Simulation summary

We ran r²SCAN+U on cobalt hydroxyarsenate (Co$_2$(AsO$_4$)(OH)) in Pnnm and found that its elastic stiffness constant C$_{44}$ is 35.5 GPa, its elastic stiffness constant C$_{55}$ is 25.2 GPa and its elastic stiffness constant C$_{66}$ is 53.5 GPa.

We ran DFT-r2SCAN on Y$_4$MgRu$_2$Cu in R$\bar{3}$m and found that its elastic stiffness constant C$_{11}$ is 126 GPa, its elastic stiffness constant C$_{12}$ is 66.7 GPa, its elastic stiffness constant C$_{13}$ is 67.0 GPa, its elastic stiffness constant C$_{33}$ is 124 GPa, its elastic stiffness constant C$_{44}$ is 32.2 GPa and its elastic stiffness constant C$_{14}$ is 1.4 GPa.

When Ag2Ga in P-62m is calculated with DFT-r2SCAN, the elastic stiffness constant C$_{11}$ is 143 GPa, the elastic stiffness constant C$_{12}$ is 79.1 GPa, the elastic stiffness constant C$_{13}$ is 70.9 GPa, the elastic stiffness constant C$_{33}$ is 148 GPa and the elastic stiffness constant C$_{44}$ is 20.1 GPa.

We ran r²SCAN+rVV10 on Mn2CrVTe6 in R3 and found that its elastic stiffness constant C$_{11}$ is 96.6 GPa, its elastic stiffness constant C$_{12}$ is 39.1 GPa, its elastic stiffness constant C$_{13}$ is 44.0 GPa, its elastic stiffness constant C$_{33}$ is 78.0 GPa, its elastic stiffness constant C$_{44}$ is 30.7 GPa and its elastic stiffness constant C$_{14}$ is -3.0 GPa.

When RbEuIrH$_6$ in F$\bar{4}$3m is calculated with DFT-r2SCAN, the elastic stiffness constant C$_{11}$ is 62.7 GPa, the elastic stiffness constant C$_{12}$ is 23.3 GPa and the elastic stiffness constant C$_{44}$ is 13.1 GPa.

When Ba$_3$MgAg$_3$ in C2/m is calculated with DFT-r2SCAN, the elastic stiffness constant C$_{11}$ is 24.7 GPa, the elastic stiffness constant C$_{12}$ is 20.6 GPa, the elastic stiffness constant C$_{13}$ is 17.8 GPa, the elastic stiffness constant C$_{22}$ is 39.9 GPa, the elastic stiffness constant C$_{23}$ is 18.7 GPa and the elastic stiffness constant C$_{33}$ is 37.6 GPa.

When MgAu$_8$Ga$_2$ in P$\bar{1}$ is calculated with DFT-r2SCAN, the elastic stiffness constant C$_{24}$ is 1.2 GPa, the elastic stiffness constant C$_{25}$ is 0.2 GPa, the elastic stiffness constant C$_{26}$ is 13.8 GPa, the elastic stiffness constant C$_{34}$ is -6.0 GPa, the elastic stiffness constant C$_{35}$ is -9.1 GPa and the elastic stiffness constant C$_{36}$ is 4.0 GPa.

When Ba3La2Cr2Ti3O15 in Cmmm is calculated with r²SCAN+U, the elastic stiffness constant C$_{11}$ is 341 GPa, the elastic stiffness constant C$_{12}$ is 103 GPa, the elastic stiffness constant C$_{13}$ is 109 GPa, the elastic stiffness constant C$_{22}$ is 351 GPa, the elastic stiffness constant C$_{23}$ is 111 GPa and the elastic stiffness constant C$_{33}$ is 336 GPa.